Crystal; Case; Functional; Remark; Result
tetragonal (P42/nmc) Hf0.5Zr0.5O2 with Ti on 6.25% of the cation sites; clamped to the polar phase's (111) plane at -2% biaxial strain, in its own lowest orientation, one quasi-random Hf15Zr15Ti2O64 cell; r²SCAN+rVV10; the tetragonal cell is distorted, and is tetragonal only on average; "mean q_B(Ti) 2.33 e; mean q_B(Hf) 2.73 e; mean q_B(Zr) 2.69 e; mean q_B(O) -1.34 e"
Ti-substituted Pca2₁ ZrO2, 6.25% of cation sites; film orientation (001), -3% biaxial strain, Zr30Ti2O64 simulation cell, one quasi-random structure; r²SCAN+rVV10; -; "mean q_B(Ti) 2.35 e; mean q_B(Zr) 2.68 e; mean q_B(O) -1.33 e"
antipolar orthorhombic (Pbca) HfO2 with Ti on 6.25% of the cation sites; clamped to the polar phase's (111) plane at 0% biaxial strain, in its own lowest orientation, one quasi-random Hf30Ti2O64 cell; r²SCAN+rVV10; -; "mean q_B(Ti) 2.36 e; mean q_B(Hf) 2.73 e; mean q_B(O) -1.35 e"